Simulation summary

With r2SCAN, we obtain for the (100) ferroelectric orthorhombic HfO₂ surface (10.4-Å-thick slab) (remark: doubtful: the cells may differ in a second way, such as a distortion that only some of them made, so their differences needn't come from the stated change) a calculated energy gap of 4.6 eV. Experiment gives bulk HfO2 (phase not stated) a band gap of 5.6 eV.